{"formula": "triclinic Cs3Mg3Br5Cl4", "sg": "P-1, #2", "xc": "PBEsol+D3(BJ)", "mean electron effective mass [electron masses]": 0.40}
{"formula": "WMo3S8", "sg": "Cm", "xc": "PBE+D3(BJ)", "remark": "doubtful", "mean electron effective mass [electron masses]": 0.63}